Simulation summary

When IrMgSc2 (space group #225) is calculated with r²SCAN, the calculated band-gap energy is 0.0 eV.

When Sn2CoFe5 (space group #38) is calculated with GGA-PBE, the V/N is 14 Å³ per atom.

We ran evGW0 from PBE on Sr2PCl (space group #141) and found that its lowest direct quasiparticle bandgap at the evGW₀ level is 2.63 eV.

We ran r²SCAN on MnNa5O4 (space group #31) and found that its maximum local magnetic moment is 3.05 μ_B, its saturation magnetization is 0.00 T and its lowest energy among non-FM spin configurations, referenced to FM is -2 meV per magnetic atom.

We ran r²SCAN+U on IrNiMg2O6 (space group #146) and found that its V/N is 10 Å³ per atom.

We ran r²SCAN on NbHfYO6 (space group #2) and found that its calculated band-gap energy is 4.0 eV.

When FeBe2B2 (space group C2/m) is calculated with r²SCAN, the ΔEf is 0.0 eV/atom.

We ran GGA-PBE on TiCl3 (space group #193) and found that its ΔEf is -1.7 eV/atom. As measured, TiCl3 (phase not stated) has a formation enthalpy of -172.3 kcal/mol (298 K, reduction equilibria).